Simulation summary

With r2SCAN+rVV10, we obtain for KSrMnTaO6 [F-43m] a ΔE_f of -2.81 eV per atom. With r2SCAN+rVV10, we obtain for C6H5O3N [P21, #4] a bulk modulus B_0 of 17 GPa.